Computed values

Q: What does DFT (r2SCAN) give for S impurity at the Σ9 (114)[1-10] symmetric tilt grain boundary in face-centered cubic Cu (substituting for Cu 0.6 Å from the boundary plane, one solute atom per 1.08 nm²) (remark: this method missed its lab check)?
A: The segregation energy from a substitutional site in bulk Cu (negative if bound) is -0.51 eV.